Crystal, Case, Theory, Remark, Nuclear quadrupole coupling constant C_Q of ¹⁷O [MHz], Asymmetry ηQ of the quadrupole coupling tensor
melt-quenched amorphous InGaZnO4 (quench rate 3 K/ps), "O atom (of a hydroxyl; neighbours Ga at 1.91 Å (which has 5 O), In at 2.31 Å (3 O); H at 0.967 Å; 0.97 Å from the defect) at interstitial H (charge -1; as a hydroxyl; nearest metals Ga at 2.4 Å, In at 2.6 Å, Ga at 2.7 Å, Ga at 2.9 Å and Zn at 3.1 Å)", HSE06 on r2SCAN geometries, "such values missed their lab check; a learned potential made the glass; metals trap two of the electrons, and in HSE06 such forms are almost never as stable as charge +1; the sign means little, as η is near 1", -7.13, 0.98